DFT results

| Crystal | Functional | Nearest-neighbour N_ads–Al_surf distance [angstrom] | Length of the C–H bond in the adsorbed state [angstrom] | Length of the C–N bond in the adsorbed state [angstrom] |
|---|---|---|---|---|
| CH3N on the Al-terminated (100) surface of NiAl | rev-vdW-DF2 | 1.92 | 1.10 | 1.48 |